{"compound": "Sb4O5Cl2", "space_group": "P21/c", "method": "r2SCAN+rVV10", "band gap pressure coefficient [meV/GPa]": -49.4, "calculated band-gap deformation potential dE_g/d ln V [eV]": 1.78, "calculated slope of the minimum direct gap vs. ln(V/V0) [eV]": 1.83, "bulk modulus B [GPa]": 36.0}
{"compound": "tetragonal Ir3MgLa2Ge4", "space_group": "P-4m2", "method": "r2SCAN meta-GGA", "g(EF) [per eV per atom]": 0.55}
{"compound": "tetragonal PdRh6Fe", "space_group": "P4/mmm", "method": "r2SCAN meta-GGA", "Fe 3d orbital occupancy per atom": 6.4, "occupied Fe 3d band centre relative to EF [eV]": -3.55, "Rh 4d orbital occupancy per atom": 8.2, "occupied Rh 4d band centre relative to EF [eV]": -2.79, "Pd 4d orbital occupancy per atom": 9.1, "occupied Pd 4d band centre relative to EF [eV]": -3.41}
{"compound": "tetragonal Pt3MgLa2Ge4", "space_group": "P-4m2", "method": "r2SCAN meta-GGA", "Ge 4s orbital occupancy per atom": 1.4, "occupied Ge 4s band centre relative to EF [eV]": -8.91, "Ge 4p orbital occupancy per atom": 3.0, "occupied Ge 4p band centre relative to EF [eV]": -3.28}
{"compound": "monoclinic RhScY3", "space_group": "C2/m", "method": "r2SCAN meta-GGA", "resistivity–mean free path product along the worst axis [×10⁻¹⁶ Ω m²]": 36.3, "degree of spin polarization of the current [%]": 7}
{"compound": "orthorhombic Ga2MgSc", "space_group": "Cmcm", "method": "r2SCAN meta-GGA", "electric field gradient Vzz at Sc [×10²¹ V/m²]": 3.34, "asymmetry parameter η of the Sc EFG tensor": 0.82, "size of the Sc NMR quadrupolar coupling CQ [MHz]": 17.8, "max. NQR freq. (Sc) [MHz]": 3.53, "electric field gradient Vzz at Mg [×10²¹ V/m²]": -1.05, "asymmetry parameter η of the Mg EFG tensor": 0.00}
{"compound": "monoclinic MnFeP2O8", "space_group": "P21/m", "method": "HSE06 hybrid DFT", "calculated electronic band gap [eV]": 2.71}
{"compound": "triclinic C18H20CoN4O6", "space_group": "P-1", "method": "r2SCAN+rVV10", "C11 [GPa]": 30.6, "C12 [GPa]": 17.8, "C13 [GPa]": 18.3, "C22 [GPa]": 51.1, "C23 [GPa]": 16.4, "C33 [GPa]": 46.1}